r2SCAN+SOC run on Sc2Au3In (P-3m1), (10-10) surface, 4.1 Å film finished: computed energy gap = 0.00 eV